[r2SCAN] La4Pd3Cu (space group Pmm2): formation energy per atom = -0.67 eV per atom
[r2SCAN] Hf26N35 (space group C2/m): compression modulus = 205 GPa
[r2SCAN+rVV10] AsS3 (100) (space group I213) (remark: perhaps lowered by a distortion): E_surf = 0.33 J/m^2
[r2SCAN] GaTaN2 (space group P63/mmc), H_i defect: relaxation volume Ω_rel of an interstitial hydrogen atom = 48.4 Å³, change in total magnetic moment of the cell on adding one H atom = 0.00 μB
[r2SCAN] Nd2ScSi2 (space group P4/mbm): volume = 24.2 Å³/atom
[HSE06+D3] MnSnAs2 (space group I-42d): magnetization M = 0.00 μB/atom
[r2SCAN+U+rVV10] Ni(NO3)2 (space group R-3): calculated Eg (direct) = 3.41 eV
[G0W0 from r2SCAN] Cs3TlW2S8 (space group Pc): calculated Eg,dir − Eg (G0W0, no excitonic effects) = 0.02 eV
[r2SCAN with spin-orbit coupling] Hg3Al6Ge2SiAs12 (space group I222): VB-edge spin splitting Δv from r2SCAN = 0.000 meV, VBM k-linear spin-splitting strength (r2SCAN+SOC) = 0.21 eV Å, Rashba-like share of the spin pattern at the top of the valence band (r2SCAN meta-GGA) = 0.00 %, CB-edge spin splitting Δc from r2SCAN = 0.000 meV, coefficient of the k-linear term in the conduction-band-edge spin splitting calculated with r2SCAN = 0.15 eV Å
[r2SCAN] Zr32N43 (space group P-1): modulus of elasticity in shear = 112 GPa, E = 280 GPa
[r2SCAN] KNb3Mo2O14 (0001) (space group R-3m): ionization potential = 6.33 eV
[r2SCAN] Mg3Hf4NbN8 (space group P-4m2): volume = 11.1 Å³/atom
[r2SCAN+D4] GeS2 (space group P42/nmc): sliding barrier ΔE_slide = 3.83 meV Å⁻², sliding energy barrier (higher value if there are two interlayer gaps) = 3.83 meV Å⁻²
[HSE06] gamma-zinc dichloride: calculated Eg (direct) = 5.40 eV
[r2SCAN] AcRhSi3 (131) (space group Cmmm): vacuum work function = 3.47 eV
[r2SCAN] Mn4FeGe3 (space group P-31m): compression modulus = 109 GPa